Simulation summary

one Ta_N substitutional defect at 0.8 Å depth under the ε-TaN(101̄1) surface with N termination, Ta relaxes off the site | RPBE on rescaled rev-vdW-DF2 geometries (remark: the same calculation in rev-vdW-DF2 missed its lab check on pure metals) | substitution energy (Ta taken from solid Ta, N returned to gaseous NH3 minus 3/2 H2): 2.55 eV
BPSG with an atomic ratio B:P:Si = 3:2:14 (modeled as Si₂₈B₆P₄O₇₅), one HF molecule, at one cell's bottleneck, in a ring of 7 Si, 1 B, 3 P and 11 O atoms, centred 2.33 Å from the nearest atom of the undisturbed glass, closest contact H to O 1.65 Å | r²SCAN+rVV10 (remark: not checked against measurements; the glass is a bond-switching model; for the intact gas, which may also react with the glass) | barrier to permeation (highest point of the easiest path through the glass, relative to the free gas): -0.21 eV | barrier to diffusion (highest point of the easiest path through the glass, relative to the lowest site): 0.69 eV | zero-point correction to the barrier to permeation: 0.08 eV
the aqueous cleavage of the Zn-S bond of Zn(OH)(H2O)2-SH (a cluster model of ZnS) by water, 3 further explicit waters, in pure water, hydrolysis | ωB97M-V/SMD//B3LYP-D4 (remark: this method missed its lab check; the metal has fewer neighbors than in many solids, so may react far more easily than its film; the metal may hold too few waters; ωB97M-V's barriers on metals are below measured ones) | Gibbs energy barrier at 25 °C (largest rise from the reactants or any minimum reached first): 62.6 kJ/mol | log10 of the Eyring rate per bond in s⁻¹ (25 °C, in pure water): 1.8
gaseous Y(SH)2, name: bis(sulfanyl)yttrium | G0W0@ωB97X-D3(BJ)//ωB97X-D3(BJ) (remark: not checked against measurements) | binding energy of occupied level 1 (counted from the highest, with levels of like energy grouped): 6.5 eV | binding energy of occupied level 2 (counted from the highest, with levels of like energy grouped): 9.6 eV | binding energy of occupied level 3 (counted from the highest, with levels of like energy grouped): 9.8 eV | binding energy of occupied level 4 (counted from the highest, with levels of like energy grouped): 9.9 eV | binding energy of occupied level 5 (counted from the highest, with levels of like energy grouped): 10.7 eV | binding energy of occupied level 6 (counted from the highest, with levels of like energy grouped): 13.6 eV